DFT results

| Crystal | Space group | Method | Result | experimental value |
|---|---|---|---|---|
| Sn5Ge4Pb3 | P3m1 | r2SCAN | density 6.420 g/cm³; mean distance to the nearest neighbour 2.706 Å; lattice constant a 4.489 Å; lattice constant c 22.31 Å; mean distance from the Pb site to its 4 nearest neighbours 2.804 Å | - |
| cubic SnInP | F-43m, no. 216 | r2SCAN | density 5.363 g/cm³; mean distance to the nearest neighbour 2.985 Å; lattice constant a 6.894 Å; mean distance from the P site to its 4 nearest neighbours 2.985 Å | - |
| monoclinic WYMgCaO6 | Cm, no. 8 | r2SCAN | density 5.758 g/cm³; mean distance to the nearest neighbour 2.029 Å; lattice constant a 9.483 Å; lattice constant b 5.812 Å; lattice constant c 5.448 Å; β of the conventional cell 123.7 ° | - |
| monoclinic Ga2In2S2TeSe | Pm, no. 6 | PBEsol | density 5.466 g/cm³; mean distance to the nearest neighbour 2.452 Å; lattice constant b 3.973 Å; lattice constant c 10.43 Å; β of the conventional cell 90.70 °; mean distance from Se to its 3 nearest neighbours 2.557 Å | - |
| Y6Zn4AlGa | C2/m | r2SCAN | density 5.403 g/cm³; mean distance to the nearest neighbour 3.051 Å; lattice constant a 15.18 Å; lattice constant b 5.047 Å; lattice constant c 8.754 Å; β of the conventional cell 125.2 ° | - |
| tetragonal SnCdNaRbS4 | I-4, no. 82 | HSE06 | density 3.460 g/cm³; mean distance to the nearest neighbour 2.584 Å; lattice constant a 7.049 Å; lattice constant c 9.036 Å; mean distance from the Rb site to its 4 nearest neighbours 3.291 Å | - |
| rhombohedral GeSe2 | R-3m, no. 166 | rVV10 | density 5.420 g/cm³; mean distance to the nearest neighbour 2.639 Å; lattice constant a 3.724 Å; lattice constant c 17.65 Å; mean distance from the Ge site to its 6 nearest neighbours 2.639 Å | GeSe2 (amorphous): density 4.22 g/cm³ |
| trigonal PtSn2Te6 | P-3m1, no. 164 | r2SCAN+rVV10 | density 7.442 g/cm³; mean distance to the nearest neighbour 2.871 Å; lattice constant a 4.114 Å; lattice constant c 18.24 Å; mean distance from the Te site to its 3 nearest neighbours 2.875 Å | - |